We ran PBE0-D3(BJ)/SMD//B3LYP-D4 on splitting of Si(OSiH3)(CH3)2–OSiH3 (a cluster mimicking low-k organosilica) at the Si–O bond by HF under aqueous conditions (3 extra explicit H2O, [etchant] = 1 M, associative pathway) (remark: this method missed its lab check) and found that its Gibbs energy of the reactant complex relative to the separated reactants (25 °C) is 26.8 kJ/mol, its Gibbs energy of the first transition state relative to the separated reactants (Si-F forms and 2 H transfers, 25 °C) is 89.5 kJ/mol, its Gibbs energy of the intermediate relative to the separated reactants (adduct, 25 °C) is 85.0 kJ/mol, its Gibbs energy of the second transition state relative to the separated reactants (Si-O breaks and 2 H transfers, 25 °C) is 90.3 kJ/mol and its Gibbs energy of the product complex relative to the separated reactants (25 °C) is 22.9 kJ/mol. We ran LC-ωPBE-D3(BJ)/SMD//B3LYP-D4 on Si–Br bond scission by HF2⁻(aq) in the SiH(SiH3)2–Br cluster representing a halogen-etched Si surface (3 extra explicit H2O, [etchant] = 1 M, associative pathway) (remark: this method missed its lab check) and found that its Gibbs energy of the reactant complex relative to the separated reactants (25 °C) is 25.8 kJ/mol, its Gibbs energy of the intermediate relative to the separated reactants (adduct, 25 °C) is -6.5 kJ/mol, its Gibbs energy of the second transition state relative to the separated reactants (Si-Br breaks, 25 °C) is 60.4 kJ/mol and its Gibbs energy of the product complex relative to the separated reactants (25 °C) is -30.1 kJ/mol. We ran LC-ωPBE-D3(BJ)/SMD//B3LYP-D4 on the reaction of the OH⁻ anion with GeH3–SiH3 (model compound for SiGe) that cleaves the Ge–Si linkage in water (3 more waters included explicitly, 1 mol dm⁻³ etchant, proceeds directly with no adduct) (remark: this method missed its lab check) and found that its Gibbs energy of the reactant complex relative to the separated reactants (25 °C) is 31.2 kJ/mol, its Gibbs energy of the first transition state relative to the separated reactants (Ge-O forms and Ge-Si breaks, 25 °C) is 128.0 kJ/mol, its Gibbs energy of the intermediate relative to the separated reactants (with the bond broken and a new group on the center, 25 °C) is 118.1 kJ/mol, its Gibbs energy of the second transition state relative to the separated reactants (H transfer, 25 °C) is 121.3 kJ/mol and its Gibbs energy of the product complex relative to the separated reactants (25 °C) is 24.0 kJ/mol. When the aqueous cleavage of the Si-O bond of Si(OH)3-OH by H2O2 (keeping its O-O bond) (3 extra explicit H2O, [etchant] = 1 M, associative pathway) is calculated with ωB97M-V/SMD//B3LYP-D4 (remark: this method missed its lab check), the Gibbs energy of the reactant complex relative to the separated reactants (25 °C) is 18.0 kJ/mol, the Gibbs energy of the first intermediate relative to the separated reactants (adduct, 25 °C) is 77.3 kJ/mol, the Gibbs energy of the second intermediate relative to the separated reactants (adduct, 25 °C) is 62.9 kJ/mol, the Gibbs energy of the third intermediate relative to the separated reactants (adduct, 25 °C) is 61.6 kJ/mol, the Gibbs energy of the third transition state relative to the separated reactants (Si-O breaks, 25 °C) is 64.2 kJ/mol and the Gibbs energy of the product complex relative to the separated reactants (25 °C) is 29.8 kJ/mol.